intermetallic TiW (P21/m) (+1.5% biaxial strain parallel to (001), zero out-of-plane strain) was studied in DFT-PBEsol, where its density of electronic states g(E) within roughly 0.2 eV on either side of the Fermi level equals 1.197 states/eV per atom, its average Fermi velocity equals 3.270 10⁵ m/s, its E_strained − E_unstrained equals 9.761 meV atom⁻¹ and its mean biaxial stress (tension positive) equals 6.394 GPa.

Within DFT-PBEsol, Hf2Ti2AlN5 (hafnium titanium aluminum nitride) (Imm2) is found to have a density of electronic states g(E) within roughly 0.2 eV on either side of the Fermi level of 0.301 states/eV per atom.

antiperovskite CInLa3 was studied in DFT-PBEsol, where its density of electronic states g(E) within roughly 0.2 eV on either side of the Fermi level equals 0.725 states/eV per atom, its polycrystalline shear modulus in the Voigt-Reuss-Hill approximation equals 39.25 GPa, its modulus of elasticity (Hill average) equals 97.61 GPa, its C11 equals 117.1 GPa, its C12 equals 36.51 GPa and its C44 equals 38.56 GPa.

intermetallic CuAlSn (I4mm) was studied in DFT-PBE, where its density of electronic states g(E) within roughly 0.2 eV on either side of the Fermi level equals 0.376 states/eV per atom and its average Fermi velocity equals 11.64 10⁵ m/s.

intermetallic RhCu (Cmmm) (under 12 GPa) was studied in WC, where its density of electronic states g(E) within roughly 0.2 eV on either side of the Fermi level equals 1.190 states/eV per atom and its average Fermi velocity equals 3.626 10⁵ m/s.

intermetallic MnFe3Pd2Pt2 (P4mm) (-2.4% uniaxial deformation along [001]) was studied in DFT-PBE, where its density of electronic states g(E) within roughly 0.2 eV on either side of the Fermi level equals 0.720 states/eV per atom, its spin polarization near the Fermi level equals -53.34 %, its largest local spin magnetic moment μ_spin equals 3.710 Bohr magnetons, its E_strained − E_unstrained equals 4.137 meV atom⁻¹ and its uniaxial stress σ (positive in tension) equals -3.583 GPa.

Ba2MnHgS4 (barium manganese mercury sulfide) (P4/mmm) was studied in DFT-PBE, where its density of electronic states g(E) within roughly 0.2 eV on either side of the Fermi level equals 0.239 states/eV per atom, its spin polarization near the Fermi level equals -71.17 %, its polycrystalline shear modulus in the Voigt-Reuss-Hill approximation equals 10.91 GPa, its modulus of elasticity (Hill average) equals 28.21 GPa, its C11 equals 57.63 GPa and its C12 equals 3.80 GPa.

CuCd4As3 (copper cadmium arsenide) (P-6m2) was studied in SCAN, where its density of electronic states g(E) within roughly 0.2 eV on either side of the Fermi level equals 0.297 states/eV per atom.